DFT results

tetragonal NbLi3O4 (No. 121) by optB86b-vdW -> electron effective mass 2.73 mₑ